DFT results

Y4CSe2S (P2/m) was studied in DFT-r2SCAN, where its dNN(Y–C) equals 2.52 angstrom, its dNN(Y–S) equals 2.73 angstrom and its dNN(Y–Se) equals 2.84 angstrom.

NaDyCu2F8 (I422) was studied in DFT-r2SCAN, where its mh (∥ ab) equals 21 m_0.

PdSe2S2 (P-1) was studied in DFT-r2SCAN, where its interband ε2 at 3 eV equals 7.5 and its interband ε2 at 5 eV equals 4.4.

Within DFT-r2SCAN, PrNi2Ge2 (I4/mmm) is found to have a Re(ε) at 633 nm of 1.9 and an imaginary part of the dielectric constant at a wavelength of 633 nm of 9.4.

Within DFT-r2SCAN, C36 TiCr2 is found to have a theoretical electronic band gap of 0.00 eV.

Within r2SCAN+rVV10, Co2MnTe6 (C2/m) is found to have a net magnetic moment μ of 0.31 μB per atom.

Na2Ni5O10 (P-1) was studied in r2SCAN+U, where its theoretical Eg (direct) equals 0.80 eV.

Within DFT-r2SCAN, Cu3Au2Al2 (C2/m) is found to have an interband ε2 at 0.5 eV of 77, an interband ε2 at 0.75 eV of 33, an interband ε2 at 1 eV of 40, an interband ε2 at 1.25 eV of 35, an interband ε2 at 1.5 eV of 21 and an interband ε2 at 2 eV of 17.